Calculated properties

We ran r²SCAN on BCInV5 (Imm2) and found that its mean distance from B to its 7 nearest neighbours is 2.178 Å.